α-cristobalite SiO2(101) with a single-silanol density of 4.9 nm⁻², gain peak (mostly the bend of OH bonded to C and Hf) in the infrared difference spectrum (after less before, reacting groups only, field normal to the surface, 20 cm-1 line width) of the step O-HfCl3* + glycol → O-HfCl2(OCH2CH2OH)* + HCl (earlier: HfCl4 binds at O-H and loses Cl as HCl), cell area 1.6 nm² by r2SCAN+rVV10 (remark: not checked against measurements; the product may have lower forms) → integrated absorption intensity A gained per cell, as for one IR line of equal height 9.6 km/mol